formula; space group; case; theory; result
Ni7Co2Fe3; C2; (001) biaxial strain, ε = +1%; GGA-PBEsol; "largest Ni–ligand distance in the first coordination shell 2.504 Å; strain perpendicular to the (001) plane -0.532 %"
La2Ni3; Cmce; +2% uniaxial strain along [001]; r²SCAN; "largest Ni–ligand distance in the first coordination shell 2.515 Å; average lateral strain -0.841 %"
NiAgCu2; P2/m; -1% biaxial strain in the (100) plane; r²SCAN; "largest Ni–ligand distance in the first coordination shell 2.641 Å; strain perpendicular to the (100) plane 0.787 %"
Ni2GeSi; Pmc21; +1.6% uniaxial strain along [100]; r²SCAN; largest Ni–ligand distance in the first coordination shell 2.751 Å
PtGe3Ni2Si3; Amm2; under an applied pressure of 4 GPa; r²SCAN; "largest Ni–ligand distance in the first coordination shell 2.766 Å; volumetric change -3.780 %"
Ni3Co5; Cmmm; uniaxial strain ε = +0.75% along [100]; r²SCAN; "largest Ni–ligand distance in the first coordination shell 2.495 Å; average lateral strain -0.333 %"
Cu2NiTi; P21/m; (001) biaxial strain, ε = -0.5%; r²SCAN; "largest Ni–ligand distance in the first coordination shell 2.803 Å; strain perpendicular to the (001) plane 0.428 %"
CoNi4Si10; C2/m; -3% uniaxial strain along [001]; r²SCAN; "largest Ni–ligand distance in the first coordination shell 2.339 Å; average lateral strain 0.698 %"
wolframite-type nickel molybdate; -; uniaxial strain ε = +1.6% along [010]; HSE; "largest Ni–ligand distance in the first coordination shell 2.131 Å; average lateral strain -0.477 %"
NiPtCo2; Pmma; under an applied pressure of 2 GPa; GGA-PBEsol; "largest Ni–ligand distance in the first coordination shell 2.679 Å; volumetric change -0.799 %"
FePtNi4; Cmmm; -; r²SCAN; largest Ni–ligand distance in the first coordination shell 2.581 Å
Ni2FeTe4; C2/m; (100) biaxial strain, ε = -0.5%; GGA-PBEsol; "largest Ni–ligand distance in the first coordination shell 2.747 Å; strain perpendicular to the (100) plane 0.529 %"